ordered W₀.₅Mo₀.₅S₁.₅Se₀.₅ [P3m1, No. 156], external pressure of 1 GPa; HSE06+D3(BJ); calculated bandgap energy 1.1 eV